Calculated properties

Crystal & Case & Method & Remark & Result \\
\hline
gaseous CHClI2 & name: chlorodiiodomethane & ωB97X-D3(BJ) & - & C-H distance 1.083 Å; C-Cl distance 1.753 Å; C-I distance (center to ligand) 2.115 Å; Cl-C-H angle 108 degrees; Cl-C-I angle 112 degrees; H-C-I angle 107 degrees \\
the reactant complex of the gas-phase abstraction Rh(EtCp)(chd) + H → Rh(cyclo[C(CHCH3)CHCHCHCH])(chd) + H2 & doublet; chd: 1,3-cyclohexadiene & ωB97X-D3(BJ) & - & C-H distance (bond that the reaction breaks) 1.10 Å; C-H Mayer bond order (bond that the reaction breaks) 0.94; H-H distance (bond that the reaction forms) 3.16 Å; H-H Mayer bond order (bond that the reaction forms) 0.00 \\
transition state of the gas-phase abstraction Ni(dmap)2 + H → Ni(CH3N(CH2)CH2CH(CH3)O)(dmap) + H2 & doublet path; dmap: 1-dimethylamino-2-propoxide & ωB97X-D3(BJ) & spin-contaminated & C-H distance (breaking bond) 1.35 Å; C-H Mayer bond order (breaking bond) 0.48; H-H distance (forming bond) 0.96 Å; H-H Mayer bond order (forming bond) 0.50 \\
the gas-phase abstraction Ni(tmeda)Cl2 + CH3 → Ni(CH3N(CH2)CH2CH2N(CH3)CH3)Cl2 + CH4 & tmeda: tetramethylethylenediamine & ωB97X-D3(BJ) & - & C-H distance (new bond in the second product) 1.10 Å; C-H Mayer bond order (new bond in the second product) 1.00; Hirshfeld charge on the C in the second product -0.17 e \\
the transition state of the gas-phase abstraction Sc(MeCp)3 + H → Sc(cyclo[C(CH2)CHCHCHCH])(MeCp)2 + H2 & doublet path & ωB97X-D3(BJ) & - & C-H distance (breaking bond) 1.28 Å; C-H Mayer bond order (breaking bond) 0.58; H-H distance (forming bond) 1.04 Å; H-H Mayer bond order (forming bond) 0.35 \\
transition state of the gas-phase abstraction Pt(CH3)2(cod) + OH → Pt(cyclo[CH2CH2CHCHCH2CHCHCH])(CH3)2 + H2O & doublet path; cod: 1,5-cyclooctadiene & ωB97X-D3(BJ) & - & C-H distance (breaking bond) 1.19 Å; C-H Mayer bond order (breaking bond) 0.71; O-H distance (forming bond) 1.38 Å; O-H Mayer bond order (forming bond) 0.32 \\
gaseous CH3Br & name: bromomethane & ωB97X-D3(BJ) & - & C-H distance (center to ligand) 1.086 Å; C-Br distance 1.932 Å; Br-C-H angle 108 degrees; H-C-H angle 111 degrees \\
gas-phase abstraction pathway from Al(CH3)3 + OH to Al(CH2)(CH3)2 + H2O & - & ωB97X-D3(BJ) & - & C-H distance (reacting bond in the first reactant) 1.10 Å; C-H Mayer bond order (reacting bond in the first reactant) 0.94; Hirshfeld charge on the Al in the first reactant 0.59 e; Hirshfeld charge on the C at the reaction site in the first reactant -0.32 e \\